First-principles data

Within PBE0-D3(BJ)/SMD//B3LYP-D4, OH⁻-induced Si–O scission of Si(OSiH<sub>3</sub>)<sub>2</sub>(NH<sub>2</sub>)-OSiH<sub>3</sub> (SiON cluster model) in water (plus 3 explicit H2O, etchant conc. 1 M, proceeding associatively) (remark: this method missed its lab check; the change with temperature is unreliable) is found to have a log10 of the per-bond transition state theory rate in s⁻¹ at 80 °C in 1 M etchant of 3.4.
the H<sub>3</sub>PO<sub>4</sub>-promoted aqueous-phase hydrolysis of the Si-N linkage in the Si(CH<sub>3</sub>)<sub>2</sub>(NH<sub>2</sub>)-NHSiH<sub>3</sub> cluster representing SiCN (plus 3 explicit H2O, etchant conc. 1 M, proceeding associatively) was studied in PBE0-D3(BJ)/SMD//B3LYP-D4 (remark: this method missed its lab check; the change with temperature is unreliable; ωB97M-V's Si-N barriers are far below those from measured etch rates), where its log10 of the per-bond transition state theory rate in s⁻¹ at 80 °C in 1 M etchant equals 6.2 and its log10 of the per-bond transition state theory rate in s⁻¹ at 160 °C in 1 M etchant equals 7.2.
Within PBE0-D3(BJ)/SMD//B3LYP-D4, the breaking of the Si-N bond in a cluster model of SiBN, Si(NH<sub>2</sub>)<sub>3</sub>-NHBH<sub>2</sub>, on reaction with HF in the aqueous phase (plus 3 explicit H2O, etchant conc. 1 M, proceeding associatively) (remark: this method missed its lab check; the change with temperature is unreliable; probably overstates the barrier, as another protonated group would leave first; ωB97M-V's Si-N barriers are far below those from measured etch rates) is found to have a log10 of the per-bond transition state theory rate in s⁻¹ at 80 °C in 1 M etchant of -1.4.
the aqueous cleavage of the Si-Si bond of Si(OH)3-SiH3 (a cluster model of silicon) by F⁻ (4 further explicit waters, etchant at 1 mol/L, associative path) was studied in DLPNO-CCSD(T)/CBS//B3LYP-D4 plus ωB97M-V/SMD solvation (remark: this method missed its lab check; the change with temperature is unreliable), where its log10 of the per-bond transition state theory rate in s⁻¹ at 80 °C in 1 M etchant equals 3.9.
Within PBE0-D3(BJ)/SMD//B3LYP-D4, Si–O bond cleavage in Si(OH)<sub>3</sub>-OSi(OH)<sub>3</sub> (a cluster model of SiO<sub>2</sub>) by H<sub>2</sub>PO<sub>4</sub>⁻ in aqueous solution (plus 3 explicit H2O, etchant conc. 1 M, proceeding associatively) (remark: this method missed its lab check; the change with temperature is unreliable) is found to have a log10 of the per-bond transition state theory rate in s⁻¹ at 80 °C in 1 M etchant of 2.5 and a log10 of the per-bond transition state theory rate in s⁻¹ at 160 °C in 1 M etchant of 3.2.
Within PBE0-D3(BJ)/SMD//B3LYP-D4, Si-Si bond breaking in Si(OSiH<sub>3</sub>)<sub>2</sub>(SiH<sub>3</sub>)-SiH<sub>3</sub> (cluster model of Si with a native oxide overlayer, etchant: HF<sub>2</sub>⁻, solvent: water) (plus 3 explicit H2O, etchant conc. 1 M, proceeding associatively) (remark: this method missed its lab check; the change with temperature is unreliable; B3LYP-D4 and ωB97M-V disagree, so the saddle may be misplaced) is found to have a log10 of the per-bond transition state theory rate in s⁻¹ at 80 °C in 1 M etchant of 1.3.
H<sub>3</sub>O⁺-assisted Si–Ge bond oxidation by H<sub>2</sub>O<sub>2</sub> in aqueous solution for the SiH<sub>2</sub>(GeH<sub>3</sub>)-GeH<sub>3</sub> cluster model of SiGe (3 additional explicit water molecules, 1 M preassociated etchant, single-step oxidation) was studied in r2SCAN-D4/SMD//B3LYP-D4 (remark: this method missed its lab check; the change with temperature is unreliable; ωB97M-V's barriers for Ge and SiGe are far above those from measured etch rates), where its log10 k (Eyring, per bond, k in s⁻¹, 80 °C, 1 M preassociated etchant) equals -2.9.
the aqueous cleavage of the Si-Si bond of SiF-Si under the dimer of a nine-atom cage cut from Si(100) and capped with H (a cluster model of silicon) by F⁻ (plus 3 explicit H2O, etchant conc. 1 M, proceeding associatively) was studied in PBE0-D3(BJ)/SMD//B3LYP-D4 (remark: this method missed its lab check; the change with temperature is unreliable; rough, as its top isn't a saddle), where its log10 of the per-bond transition state theory rate in s⁻¹ at 80 °C in 1 M etchant equals -0.3.
the aqueous cleavage of the Si-H bond of Si-H on the dimer of a nine-atom cage cut from Si(100) and capped with H (a cluster model of silicon) by HF (direct mechanism with no adduct intermediate, 3 additional explicit waters, etchant concentration 1 mol/L) was studied in ωB97M-V/C-PCM//B3LYP-D4 (remark: this method missed its lab check; the change with temperature is unreliable), where its log10 of the per-bond transition state theory rate in s⁻¹ at 80 °C in 1 M etchant equals -7.8.
Within LC-ωPBE-D3(BJ)/SMD//B3LYP-D4, Si–Si cleavage through H<sub>3</sub>PO<sub>4</sub>-assisted water attack on Si(OH)<sub>3</sub>-SiH<sub>3</sub> (a molecular model of silicon) in aqueous solution (plus 3 explicit H2O, etchant conc. 1 M, proceeding associatively) (remark: this method missed its lab check; the change with temperature is unreliable) is found to have a log10 of the per-bond transition state theory rate in s⁻¹ at 80 °C in 1 M etchant of -5.6 and a log10 of the per-bond transition state theory rate in s⁻¹ at 160 °C in 1 M etchant of -4.0.
Within LC-ωPBE-D3(BJ)/SMD//B3LYP-D4, the aqueous cleavage of the Si-P bond of SiH2(OH)-PH2 (a cluster model of phosphorus-doped silicon) by HF2⁻ (plus 3 explicit H2O, etchant conc. 1 M, proceeding associatively) (remark: this method missed its lab check; the change with temperature is unreliable; rough, as its top isn't a saddle) is found to have a log10 of the per-bond transition state theory rate in s⁻¹ at 80 °C in 1 M etchant of 4.4.
Within r2SCAN-D4/SMD//B3LYP-D4, the breaking of the Ga-P bond in a cluster model of GaP, Ga(OH)<sub>2</sub>(H<sub>2</sub>O)-PH<sub>2</sub>, on reaction with HF in the aqueous phase (6 additional explicit water molecules, 1 M etchant, pathway in which the metal first binds the incoming group) (remark: this method missed its lab check; the change with temperature is unreliable; the metal has fewer neighbors than in many solids, so may react far more easily than its film; the metal may hold too few waters; ωB97M-V's barriers on metals are below measured ones) is found to have a log10 of the per-bond transition state theory rate in s⁻¹ at 80 °C in 1 M etchant of 4.2.
the breaking of the Ga-Sb bond in a cluster model of GaSb, GaCl<sub>2</sub>(H<sub>2</sub>O)-SbH<sub>2</sub>, on reaction with HCl in the aqueous phase (with 3 extra waters treated explicitly, 1 mol L⁻¹ preassembled etchant, metal first coordinates the incoming group) was studied in ωB97M-V/C-PCM//B3LYP-D4 (remark: this method missed its lab check; the change with temperature is unreliable; the metal has fewer neighbors than in many solids, so may react far more easily than its film; the metal may hold too few waters; ωB97M-V's barriers on metals are below measured ones), where its log10 k (Eyring, per bond, k in s⁻¹, 80 °C, 1 M preassociated etchant) equals 0.7.
Within ωB97M-V/C-PCM//B3LYP-D4, Si–N bond cleavage in Si(NH<sub>2</sub>)<sub>2</sub>F-NHSiH<sub>3</sub> (silicon nitride cluster model) via acid hydrolysis with aqueous H<sub>3</sub>O⁺ (plus 4 explicit H2O, etchant conc. 1 M, proceeding associatively) (remark: this method missed its lab check; the change with temperature is unreliable; probably overstates the barrier, as another protonated group would leave first; ωB97M-V's Si-N barriers are far below those from measured etch rates) is found to have a log10 of the per-bond transition state theory rate in s⁻¹ at 80 °C in 1 M etchant of 9.0 and a log10 of the per-bond transition state theory rate in s⁻¹ at 160 °C in 1 M etchant of 8.3.
Within DLPNO-CCSD(T)/CBS//B3LYP-D4 plus ωB97M-V/SMD solvation, the aqueous oxidation of the Si-Si bond of SiH(SiH3)2-SiH3 (a cluster model of silicon) by ClO⁻ (3 further explicit waters, etchant at 1 mol/L, one-step oxidation) (remark: this method missed its lab check; the change with temperature is unreliable) is found to have a log10 of the per-bond transition state theory rate in s⁻¹ at 80 °C in 1 M etchant of 3.1.
Within ωB97M-V/C-PCM//B3LYP-D4, the Si(OH)<sub>2</sub>F-NHSiH<sub>3</sub> + H<sub>3</sub>PO<sub>4</sub> reaction in water (Si–N bond breaking, silicon nitride cluster model) (plus 3 explicit H2O, etchant conc. 1 M, proceeding associatively) (remark: this method missed its lab check; the change with temperature is unreliable; ωB97M-V's Si-N barriers are far below those from measured etch rates) is found to have a log10 of the per-bond transition state theory rate in s⁻¹ at 80 °C in 1 M etchant of 5.9 and a log10 of the per-bond transition state theory rate in s⁻¹ at 160 °C in 1 M etchant of 5.0.
Within r2SCAN-D4/SMD//B3LYP-D4, Si–Ge bond cleavage in Si(GeH<sub>3</sub>)<sub>3</sub>-GeH<sub>3</sub> (a cluster model of SiGe) by HF<sub>2</sub>⁻ in aqueous solution (plus 3 explicit H2O, etchant conc. 1 M, proceeding associatively) (remark: this method missed its lab check; the change with temperature is unreliable; ωB97M-V's barriers for Ge and SiGe are far above those from measured etch rates) is found to have a log10 of the per-bond transition state theory rate in s⁻¹ at 80 °C in 1 M etchant of -4.0.
Within ωB97M-V/C-PCM//B3LYP-D4, water-induced Si–Si bond scission in the Si(SiH<sub>3</sub>)<sub>2</sub>(OH)-SiH<sub>3</sub> cluster model of silicon in aqueous solution (model with 3 extra explicit waters, reacting associatively in pure water) (remark: this method missed its lab check; the change with temperature is unreliable) is found to have a lg(k/s⁻¹) per bond from Eyring theory in pure H2O at 80 °C of -5.6 and a lg(k/s⁻¹) per bond from Eyring theory in pure H2O at 160 °C of -3.7.
the aqueous oxidation of the Ge-H bond of Ge(GeH3)3-H (a cluster model of germanium) by H2O2 (3 further explicit waters, etchant at 1 mol/L, one-step oxidation) was studied in LC-ωPBE-D3(BJ)/SMD//B3LYP-D4 (remark: this method missed its lab check; the change with temperature is unreliable; B3LYP-D4 and ωB97M-V disagree, so the saddle may be misplaced; ωB97M-V's barriers for Ge and SiGe are far above those from measured etch rates), where its log10 of the per-bond transition state theory rate in s⁻¹ at 80 °C in 1 M etchant equals -14.2.
Within LC-ωPBE-D3(BJ)/SMD//B3LYP-D4, Si–N bond cleavage in Si(OSiH<sub>3</sub>)<sub>2</sub>(OH)-NHSiH<sub>3</sub> (silicon oxynitride cluster model) via acid hydrolysis with H<sub>3</sub>O⁺ in water (plus 3 explicit H2O, etchant conc. 1 M, proceeding associatively) (remark: this method missed its lab check; the change with temperature is unreliable; ωB97M-V's Si-N barriers are far below those from measured etch rates) is found to have a log10 of the per-bond transition state theory rate in s⁻¹ at 80 °C in 1 M etchant of 3.4 and a log10 of the per-bond transition state theory rate in s⁻¹ at 160 °C in 1 M etchant of 3.3.
aqueous-phase Si–Si bond scission in the Si(SiH<sub>3</sub>)(OH)<sub>2</sub>-SiH<sub>3</sub> cluster model of Si through acid hydrolysis by H<sub>3</sub>O⁺ (direct mechanism with no adduct intermediate, 3 additional explicit waters, etchant concentration 1 mol/L) was studied in LC-ωPBE-D3(BJ)/SMD//B3LYP-D4 (remark: this method missed its lab check; the change with temperature is unreliable; probably too high, as the hydronium must stay beside the bond), where its log10 of the per-bond transition state theory rate in s⁻¹ at 80 °C in 1 M etchant equals -11.4 and its log10 of the per-bond transition state theory rate in s⁻¹ at 160 °C in 1 M etchant equals -8.9.
Within r2SCAN-D4/SMD//B3LYP-D4, the aqueous cleavage of the Si-N bond of SiH2(NH2)-NHSiH3 (a cluster model of hydrogen-rich nitride or polysilazane) by HF (3 further explicit waters, etchant at 1 mol/L, associative path) (remark: this method missed its lab check; the change with temperature is unreliable; probably overstates the barrier, as another protonated group would leave first; ωB97M-V's Si-N barriers are far below those from measured etch rates) is found to have a log10 of the per-bond transition state theory rate in s⁻¹ at 80 °C in 1 M etchant of 5.3.
Within LC-ωPBE-D3(BJ)/SMD//B3LYP-D4, the aqueous cleavage of the Si-N bond of Si(CH2SiH3)(OH)2-NHSiH3 (a cluster model of SiCN) by OH⁻ (3 further explicit waters, etchant at 1 mol/L, associative path) (remark: this method missed its lab check; the change with temperature is unreliable; ωB97M-V's Si-N barriers are far below those from measured etch rates) is found to have a log10 of the per-bond transition state theory rate in s⁻¹ at 80 °C in 1 M etchant of 1.0.
Within r2SCAN-D4/SMD//B3LYP-D4, the aqueous cleavage of the P-O bond of [P(O)(OH)2-OP(O)2(OH)]⁻ by water (3 further explicit waters, in pure water, direct path with no adduct) (remark: this method missed its lab check; the change with temperature is unreliable) is found to have a lg(k/s⁻¹) per bond from Eyring theory in pure H2O at 80 °C of -4.0 and a lg(k/s⁻¹) per bond from Eyring theory in pure H2O at 160 °C of -0.7.